Simulation summary

| Compound | Symmetry | Case | Method | Remark | Result | measured |
|---|---|---|---|---|---|---|
| trigonal YScCu2O4 | P-3m1 | - | EV93 | - | ⟨ε∞⟩ 5.271; long-wavelength refractive index n∞ averaged over polarisation directions 2.296; ne − no -0.162 | - |
| MgZn2CdTeSSe2 | Pm | - | PBEsol | doubtful | ⟨ε∞⟩ 6.952; long-wavelength refractive index n∞ averaged over polarisation directions 2.637 | - |
| hexagonal lithium peroxide | P63/mmc | - | LDA | - | ⟨ε∞⟩ 3.188; long-wavelength refractive index n∞ averaged over polarisation directions 1.785; ne − no 0.328 | - |
| PbMg3Zn2Se6 | Cm | - | r2SCAN | - | ⟨ε∞⟩ 6.340; long-wavelength refractive index n∞ averaged over polarisation directions 2.518 | - |
| zinc blende cadmium sulfide | - | - | r2SCAN+D4 | - | ⟨ε∞⟩ 5.497; long-wavelength refractive index n∞ averaged over polarisation directions 2.345; ne − no 0.000 | electronic permittivity 5.27 (zincblende), refractive index 2.5 (hawleyite, at 589 nm); CdS (P63mc): size of the birefringence 0.014 (single crystal, at 550 nm) |
| cubic RbNa2P | Fm-3m | - | PBEsol | doubtful | ⟨ε∞⟩ 7.512; long-wavelength refractive index n∞ averaged over polarisation directions 2.741 | - |
| triclinic Sn7PbO12 | P1 | - | PBEsol | doubtful | ⟨ε∞⟩ 8.772; long-wavelength refractive index n∞ averaged over polarisation directions 2.962 | - |
| LuSF | Cmcm | - | PBEsol | - | ⟨ε∞⟩ 6.017; long-wavelength refractive index n∞ averaged over polarisation directions 2.453 | - |
| Pd2P4S5O7 | P1 | - | r2SCAN | - | ⟨ε∞⟩ 4.656; long-wavelength refractive index n∞ averaged over polarisation directions 2.158 | - |
| tetragonal Ca4BiS2I | I4/mmm | - | HLE16 | - | ⟨ε∞⟩ 5.779; long-wavelength refractive index n∞ averaged over polarisation directions 2.404 | - |
| rhombohedral Mg3CdSTe3 | R3m | - | AM05 | - | ⟨ε∞⟩ 5.853; long-wavelength refractive index n∞ averaged over polarisation directions 2.419; ne − no -0.051 | - |
| Ag3In2GaO6 | C2/m | - | r2SCAN+D4 | doubtful | ⟨ε∞⟩ 5.271; long-wavelength refractive index n∞ averaged over polarisation directions 2.296 | - |
| Al2ZrO5 | Cmcm | - | r2SCAN | - | ⟨ε∞⟩ 3.441; long-wavelength refractive index n∞ averaged over polarisation directions 1.855 | - |
| triclinic ScZn2SbSO5 | P1 | - | r2SCAN | - | ⟨ε∞⟩ 4.963; long-wavelength refractive index n∞ averaged over polarisation directions 2.228 | - |
| ZnMoO4 | P21/c | -0.5% biaxial strain in the (001) plane | r2SCAN+D3(BJ) | doubtful: the cell may not be fully relaxed | ⟨ε∞⟩ 2.315 | - |
| tetragonal magnesium telluride (MgTe) | P42/mnm | at 1 GPa | r2SCAN | - | ⟨ε∞⟩ 4.776; long-wavelength refractive index n∞ averaged over polarisation directions 2.185; ne − no 0.001 | - |